Simulation summary

Crystal  Symmetry  Functional  Bulk modulus [GPa]
rhombohedral Cs1 Mo6 Se7  R-3, no. 148  r²SCAN  34